Calculated properties

According to DFT-PBEsol, a (100)-oriented surface of SrAg4Ge2 (Cmmm, No. 65) (11.0 Å slab) has a surface energy γ of 1.0 J m-2.
According to r²SCAN+SOC, the (0001) surface of Rh3Ga2Al2 (R-3m) (20.2 Å film) has a surface energy γ of 1.3 J m-2.